amorphous InGaZnO4 (cooled at 3 K/ps), Zn atom (bonded to 4 O; 3.51 Å from the defect) at interstitial H (charge +1; as a hydroxyl; nearest metals Zn at 2.4 Å, Zn at 2.5 Å, In at 2.6 Å, In at 2.8 Å and Ga at 3.3 Å) by LAK on r²SCAN geometries (remark: such values missed their lab check; a learned potential made the glass) → nuclear quadrupole coupling constant C_Q of ⁶⁷Zn -18.3 MHz